Computed values

According to PBE+rVV10L+U, monoclinic AgCr2CuO4 (C2/m, #12) (+4.5% shear strain between [100] and [010]) has a maximum atom-resolved spin moment of 2.918 Bohr magnetons.